## L12 Pt$_{3}$Zr
DFT (r2SCAN) results
lowest Γ-point phonon frequency excluding acoustic modes (imaginary reported as negative): 112.1 1/cm

## Hg$_{6}$SSe$_{5}$ [P3m1, #156]
DFT (r2SCAN) results
lowest Γ-point phonon frequency excluding acoustic modes (imaginary reported as negative): 15.52 1/cm